First-principles data

β-Si₃N₄(0001) terminated with 6.0 NH₂ and 6.0 NH groups per nm², reaction N-ZrCl(NH2)2* + NH3 → N-Zr(NH2)3* + HCl (co-reactant's ligand exchange; following N-H* + ZrCl4 → N-ZrCl3* + HCl and then N-ZrCl3* + NH3 → N-ZrCl2(NH2)* + HCl and then N-ZrCl2(NH2)* + NH3 → N-ZrCl(NH2)2* + HCl; the grafted Zr is bonded to one N and three NH2 of the surface), simulation cell of area 1.50 nm² | r2SCAN+rVV10 | length of the new zirconium–nitrogen bond in the reaction product 2.14 angstrom